First-principles data

With rev-vdW-DF2//r²SCAN+rVV10, we obtain for the reaction MoF6 → MoF5* + F* at a full inhibitor layer of 3-hexyne (bound by hexyne → C6H9* + ½ H2; 3.4 per nm²), less one molecule per cell, on clean W(110) (supercell area of 1.48 nm²) (remark: not checked against measurements) a final-state energy with products adsorbed, relative to reactants at infinite separation of -3.92 eV. Calculations on gaseous ZnMe(SH)⁺ (doublet, cation of: methyl(sulfanyl)zinc) with ωB97X-D3(BJ) yield a stockholder (Hirshfeld) charge on Zn of 0.61 e, a methyl ligand Hirshfeld charge q(Me) of -0.05 e, a Hirshfeld charge q(SH) of 0.43 e, a Zn Hirshfeld spin population of 0.04, a Hirshfeld spin population ρs(CH₃) of -0.01 and a Hirshfeld spin population on the sulfanyl ligand of 0.97. With PBEsol + dilute-defect thermodynamics, we obtain for an Al vacancy in Al5W (P6_322) (Al(2d) site) (remark: not checked against measurements) an effective defect formation energy in the stoichiometric compound at low temperature of 1.91 eV. Calculations on a neutral P atom interacting with a neutral Se atom in vacuum (lowest-lying state found, measured from the free-atom dissociation limit) with scalar-relativistic CCSD(T) (remark: not checked against measurements) yield an interatomic potential at 1.6 Å of 1.764 eV, an interatomic potential at 1.8 Å of -2.432 eV and an interatomic potential at 2 Å of -3.539 eV. With r²SCAN+rVV10, we obtain for initially bare TiN(100), after replacing 1.4 N per nm² by 3 F each (0.71 nm² cell) (remark: from a provisional projection) a mean ICOHP of the intact Ti–N back bonds before modification, for surface Ti bonded to 1 F of the added atoms of -3.38 eV and a ⟨ICOHP⟩ of intact Ti–N backbonds, after modification, surface Ti with 1 added F of -3.77 eV. With rev-vdW-DF2, we obtain for the reaction Hf(N(CH3)2)(NH)* → Hf(N(CH3)2)* + NH* on Hf/N-terminated HfN(100) (remark: this method puts whole depositions too far uphill; the program warned about an electronic state) an energy change of the surface reaction, each species adsorbed on its own of 2.32 eV. With rev-vdW-DF2, we obtain for the reaction CH3CHCH2* → CH3CCH2* + H* on Co(0001) (remark: this method missed its lab check) a barrier height from the adsorbed reactant to the transition state of 0.52 eV and an Ea,app (from the gas-phase reactant) of -0.63 eV. Calculations on AlCl_ads + H_ads → Al_ads + HCl_ads on the (0001) surface of ruthenium with harmonic transition-state theory on RPBE//rev-vdW-DF2 (remark: no saddle was found on the path) yield a log10(kf/s⁻¹) at 200 °C, per site at unit coverages of -11.7, a log10(kf/s⁻¹) at 300 °C, per site at unit coverages of -7.1, a log10(kf/s⁻¹) at 400 °C, per site at unit coverages of -3.9 and a log10 of the reverse rate coefficient in s⁻¹ per surface site at 300 °C, for unit coverages of the reacting species of 13.1. Calculations on bis(2,4-dimethylpentadienyl)ruthenium adsorbed on a full inhibitor layer of acetic acid (bound by AcOH + OH* → C2H3O2* + H2O; 3.4 per nm²), less one molecule per cell, on amorphous SiO2 with 4.1 OH per nm² (1.45 nm² cell) with transition-state theory on ωB97M-V//r²SCAN+rVV10 (remark: not checked against measurements; one patch of a glass that a learned potential made; the slab has a lower form; with estimated vibrations) yield an Arrhenius desorption activation energy of the intact molecule at 250 °C of 0.74 eV, a common logarithm of k_des in s⁻¹ for the molecularly adsorbed species leaving intact at 150 °C of 10.1, a common logarithm of k_des in s⁻¹ for the molecularly adsorbed species leaving intact at 250 °C of 11.8 and a common logarithm of k_des in s⁻¹ for the molecularly adsorbed species leaving intact at 350 °C of 12.9. Calculations on the vacancy left by removing a top Ni atom (originally bonded to 5 F) and 2 F on (110) NiF2 (cell area 1.20 nm²) with rev-vdW-DF2//r²SCAN+rVV10 (remark: not checked against measurements; its electronic state is in doubt) yield a change in energy once the other metal atoms can change sites of -0.77 eV. With r²SCAN+rVV10, we obtain for the reaction MoO2Cl2 → MoO2Cl* + Cl* (dissociative adsorption) on bare monoclinic HfO2(-111) (1.31 nm² cell) (remark: not checked against measurements) a precursor-state adsorption energy before reaction (negative = bound) of -3.06 eV, a ΔE_rxn from the separated reactants to the product of -3.10 eV and a reaction energy at the most stable site found, from separated reactants to product of -3.22 eV. Calculations on an O atom (neighbours Ga at 1.85 Å (which has 4 O), Ga at 1.99 Å (4 O), Zn at 1.99 Å (4 O), In at 2.37 Å (5 O); 2.45 Å from the defect) at an O vacancy (charge 0; the missing O was bonded to 2 In and 1 Ga; nearest metals In at 1.6 Å, Ga at 1.9 Å, In at 2.0 Å, Ga at 3.2 Å and Ga at 3.2 Å) in amorphous multicomponent oxide with In, Ga and Zn cations in a mole ratio of 1:3:2 with HSE06 on r²SCAN geometries (remark: such values missed their lab check; a learned potential made the glass) yield a ¹⁷O quadrupolar coupling constant C_Q of -2.87 MHz and an EFG asymmetry parameter η of 0.83. Calculations on N_O in amorphous In-Ga-Zn-O (In:Ga:Zn = 3:2:1) (O site, d(O–Ga) = 1.88, 1.89 Å and d(O–In) = 2.25, 2.29 Å in the pristine structure) with HSE (remark: a learned potential made the glass; not checked against measurements, and a related check on crystals missed; a single hole may be bound too weakly; one site in one model) yield a U_eff of -0.37 eV. Calculations on the reaction Si-H* + Mo(MeCp)(CO)2(NO) → Si-Mo(CO)2(NO)* + MeCpH (Mo(MeCp)(CO)2(NO) = dicarbonyl(methylcyclopentadienyl)(nitrosyl)molybdenum) on Si(100)-2×1:H, with a single H on every dimer atom (supercell area of 1.18 nm²) with r²SCAN+rVV10 yield an interatomic distance across the newly formed Mo–Si bond in the relaxed product of 2.59 angstrom. With r²SCAN, we obtain for a Ga atom (bonded to 5 O; 3.39 Å from the defect) at an O vacancy (charge +2; the missing O was bonded to 3 In; nearest metals In at 2.2 Å, In at 2.3 Å, In at 2.4 Å, Zn at 2.8 Å and Ga at 3.4 Å) in a-InGaZnO4 model prepared by cooling at 3 K/ps (remark: such values missed their lab check; a learned potential made the glass; includes a lasting rearrangement of the glass) a C_Q(⁷¹Ga) of 22.0 MHz and an EFG asymmetry parameter η of 0.50. With r²SCAN + T-matrix and Boltzmann transport, we obtain for interstitial F in zinc-blende BP (F-43m) (charge +1, no free-carrier scattering, 1e20 defects/cm³) (remark: this method missed its lab check on dopants that give free carriers; rough, as an atom is too loosely held to be harmonic; its structure depends on the supercell's size) a κ_lat(200 K) of 407 W m⁻¹ K⁻¹, a κ_lat(400 K) of 182 W m⁻¹ K⁻¹ and a κ_lat(600 K) of 124 W m⁻¹ K⁻¹. With rev-vdW-DF2, we obtain for the SiCl* + H* → HCl* + Si* step on the Co/Si-terminated (100) facet of CoSi (remark: this method missed its lab check) an energy barrier measured from the isolated adsorbed reactants of 1.04 eV. With r²SCAN, we obtain for an In atom (bonded to 6 O; 3.97 Å from the defect) at an O vacancy holding one H (charge +1; as H on metal; the missing O was bonded to 3 In; nearest metals In at 1.9 Å, In at 2.0 Å, In at 2.9 Å, In at 3.6 Å and In at 3.7 Å) in In2O3 with an amorphous structure (remark: not checked against measurements; a learned potential made the glass; without the cell's charged background, about 0.2 eV higher per unit of positive charge; with the core hole its sign may differ) an initial-state indium 1s core-electron binding energy minus its mean value in the film without defects of -0.35 eV and an initial-state In 1s core-level shift (CLS) from the same atom's binding energy in the pristine structure of 0.10 eV. With r²SCAN, we obtain for the [11-2]-axis Σ29(423) STGB in fcc-Ag (remark: not checked against measurements) an ideal fracture energy referenced to plain, relaxed crystal surfaces of 1.55 J m-2 and a W_sep (perfect crystal, cleaved on the boundary planes) of 2.08 J m-2. With transition-state theory on CCSD(T)//PBE0-D3(BJ), we obtain for the gas-phase reaction BeEt2 → BeHEt + C2H4 (remark: not checked against measurements) a log10 k_uni (s⁻¹) in the high-pressure limit at 200 °C of -2.9, a log10 k_uni (s⁻¹) in the high-pressure limit at 300 °C of -0.2 and a log10 k_uni (s⁻¹) in the high-pressure limit at 400 °C of 1.7. With r²SCAN+rVV10, we obtain for the reaction Si-N + H2O → Si-OH + H-N of one molecule with one Si-N bond in hydrogenated amorphous silicon carbonitride (a-SiCN:H, 39 at.% H, Si36N22C28H54 cell) (for one 1.75 Å bond between the attacked Si (bound to 1 H, 3 N) and the leaving N (bound to 3 Si, at 113° and 122° to the bond), selected for a low-energy transition state) (remark: barely checked against measurements; the glass is a bond-switching model; probably about 0.2 eV too low, to judge by coupled cluster on molecules; the highest of 2 saddles) a ΔE‡ (relative to the separated gas molecule and glass) of 0.49 eV and an activation energy relative to the molecule's lowest-energy state next to the bond of 0.88 eV. With harmonic transition-state theory on optB88-vdW//rev-vdW-DF2, we obtain for the reaction Rh(CH2CHCH2)2* → Rh(CH2CHCH2)* + CH2CHCH2* on Rh(111) (remark: the same calculation in rev-vdW-DF2 missed its lab check on barriers) a log10 of the forward rate constant in s⁻¹ at 200 °C of 9.3, a log10 of the forward rate constant in s⁻¹ at 300 °C of 10.0, a log10 of the forward rate constant in s⁻¹ at 400 °C of 10.5 and a log10 of the reverse rate coefficient in s⁻¹ per surface site at 300 °C, for unit coverages of the reacting species of 7.9. With r²SCAN, we obtain for an O atom (bonded to 3 Ga; 2.68 Å from the defect) at an O vacancy holding two H (charge 0; as two H on metals; the missing O was bonded to 3 Ga; nearest metals Ga at 1.7 Å, Ga at 1.9 Å, Ga at 2.1 Å, Ga at 2.9 Å and Ga at 3.2 Å) in Ga2O3 with an amorphous structure (remark: not checked against measurements; a learned potential made the glass; with the core hole its sign may differ) an initial-state oxygen 1s core-electron binding energy minus its mean value in the film without defects of -0.16 eV and an initial-state O 1s core-level shift (CLS) from the same atom's binding energy in the pristine structure of 0.00 eV. Calculations on an O atom (bonded to 1 Ga and 2 Zn; to 2 Ga and 2 Zn without the defect; 3.23 Å from the defect) at an O vacancy (charge +2; the missing O was bonded to 2 Ga and 1 Zn; nearest metals Zn at 2.6 Å, Ga at 2.9 Å, Ga at 3.0 Å, Ga at 3.1 Å and Ga at 3.2 Å) in amorphous Ga-Zn oxide (Ga:Zn = 2:1) with r²SCAN (remark: such values missed their lab check; a learned potential made the glass; the sign means little, as η is near 1) yield a ¹⁷O quadrupolar coupling constant C_Q of -3.59 MHz and an EFG asymmetry parameter η of 0.93.